Simulation summary

breaking of the Ge–O bond of cluster Ge(GeH3)2(OH)–OGeH3 (model of the native oxide on germanium) by H3PO4 in water, 3 further explicit waters, etchant at 1 mol/L, associative path / LC-ωPBE-D3(BJ)/SMD//B3LYP-D4 (remark: this method missed its lab check; the change with temperature is unreliable) / log10 of the Eyring rate per bond in s⁻¹ (80 °C, 1 mol/L of etchant): 5.9 / log10 of the Eyring rate per bond in s⁻¹ (160 °C, 1 mol/L of etchant): 5.2
the gas-phase abstraction Rh(C2H4)2(acac) + F → Rh(CH3C(O)CHC(CH2)O)(C2H4)2 + HF, acac: acetylacetonate / PW6B95-D3(BJ)//ωB97X-D3(BJ) (remark: the same calculation in ωB97M-V missed its lab check on activation energies) / activation enthalpy at 298 K (from separated reactants, doublet path): -116.9 kJ/mol
antipolar orthorhombic (Pbca) HfO2 with uncompensated vacancies on 1.56% of the O sites, clamped to the polar phase's (001) plane at 0% biaxial strain, in its own lowest orientation, Hf32O63 cell / DFT (r2SCAN) (remark: not checked against measurements) / shortest edge of the pseudocubic cell: 5.007 Å / middle edge of the pseudocubic cell: 5.029 Å / longest edge of the pseudocubic cell: 5.244 Å
α-cristobalite SiO2(101) slab bearing 4.9 single silanols (≡Si-OH) per square nanometer of surface, band of the Si-O stretch of OH bonded to Si (mixed with the motion of the slab's own bonds; one mode per cell) at the reacting site before the step O-HfBr3* + H2S → O-HfBr2(SH)* + HBr (earlier: HfBr4 binds at O-H and loses Br as HBr), 1.6 nm² cell / HSE06-D3(BJ) (remark: not checked against measurements) / infrared intensity (per cell, field normal to the surface): 14 km/mol
adsorbate-free W (110) facet, N atom (bonded to 2 C and Ta, and to W of the surface; one of 3 alike) of intact adsorbed Ta(NMe2)5, coverage 0.88 per nm² / RPBE ΔSCF on r2SCAN+rVV10 geometries (remark: its lab check passed, but had no case like this; partly dissociated, with a bond stretched by over 18%; at best metastable, as a reacted form is lower) / core-level N 1s binding energy (from the Fermi level, calibrated to one measured line): 398.55 eV
β-Ga2O3, (C_O–Ti_Ga) defect complex, charge +1, on the O site with 3 Ga at 1.84 to 1.94 Å and the Ga site with 6 O at 1.94 to 2.07 Å, atom: O with 2 Ga at 1.86 to 2.01 Å and 1 Ti at 1.90 Å, 1.9 Å from the defect / PBEsol ΔSCF on r2SCAN geometries (remark: such values missed their lab check) / core-level O 1s binding-energy shift (relative to the same site in the perfect crystal): 0.50 eV / core-level O 1s binding-energy shift (relative to the mean over O's sites in the perfect crystal): 0.28 eV
C [Fd-3m], (Mg_C–O_C) defect complex, in its lowest form at each charge / hybrid DFT (HSE06) / change in formation energy at a hydrostatic volume change of -1.5% (charge -2, Fermi level at the valence band top): 548 meV / change in formation energy at a hydrostatic volume change of +1.5% (charge -2, Fermi level at the valence band top): -542 meV / change in formation energy at -2% biaxial strain in the (001) plane in the most favourable orientation (charge -2, Fermi level at the valence band top): 422 meV / change in formation energy at +2% biaxial strain in the (001) plane in the most favourable orientation (charge -2, Fermi level at the valence band top): -2060 meV / change in formation energy at -1% strain under uniaxial stress along [110] in the most favourable orientation (charge -2, Fermi level at the valence band top): 40 meV / change in formation energy at +1% strain under uniaxial stress along [110] in the most favourable orientation (charge -2, Fermi level at the valence band top): -600 meV
O dangling bond (backed by one Al and one H) near the interface of amorphous Al2O3 on monolayer WSe2, 0.9 Å into the amorphous Al2O3 from interface 2, total charge 0, reaction: O-H + H′2 → O-H′ + HH′ / RPBE (remark: one path at one site in one model; an end point may not be fully relaxed; not checked against measurements) / forward barrier: 1.56 eV / reverse barrier: 1.55 eV / reaction energy (final less initial state): 0.00 eV
amorphous gallium-zinc oxide (2:1 Ga:Zn), Zn atom (bonded to 4 O; to 3 O without the defect; 3.99 Å from the defect) at an O vacancy with one H 4.1 Å away (charge -1; as H on metal; the missing O was bonded to 2 Ga and 1 Zn; the metals nearest to the vacant site are Zn at 1.3 Å, Ga at 1.4 Å, Ga at 2.5 Å, Ga at 3.3 Å and Ga at 3.7 Å) / HSE06 on r2SCAN geometries (remark: such values missed their lab check; a learned potential made the glass; metals trap two of the electrons; includes a lasting rearrangement of the glass) / quadrupole coupling C_Q of ⁶⁷Zn: 51.6 MHz
gaseous MoO2Cl(NH2), name: amidochlorodioxomolybdenum / G0W0@ωB97X-D3(BJ)//ωB97X-D3(BJ) (remark: not checked against measurements) / binding energy of occupied level 1 (counted from the highest, with levels of like energy grouped): 11.1 eV / binding energy of occupied level 2 (counted from the highest, with levels of like energy grouped): 11.7 eV / binding energy of occupied level 3 (counted from the highest, with levels of like energy grouped): 12.0 eV / binding energy of occupied level 4 (counted from the highest, with levels of like energy grouped): 12.0 eV / binding energy of occupied level 5 (counted from the highest, with levels of like energy grouped): 12.6 eV / binding energy of occupied level 6 (counted from the highest, with levels of like energy grouped): 13.5 eV
gas-phase reaction [AlCl2(OAc)]2 → 2 AlCl2(OAc) / a collision-limit estimate on ωB97M-V//PBE0-D3(BJ) (remark: not checked against measurements) / log10 of an upper bound on the high-pressure rate constant in s⁻¹ (200 °C): 2.5 / log10 of an upper bound on the high-pressure rate constant in s⁻¹ (300 °C): 5.5 / log10 of an upper bound on the high-pressure rate constant in s⁻¹ (400 °C): 7.5
gas-phase H2S activation by RhCl3 through oxidative addition to yield RhH(SH)Cl3 / r2SCAN-D4//ωB97X-D3(BJ) (remark: the same calculation in ωB97M-V missed its lab check on activation energies; the saddle lies below the product; a ground state's spin is unsure) / activation enthalpy at 298 K (from separated reactants, triplet path): -58.2 kJ/mol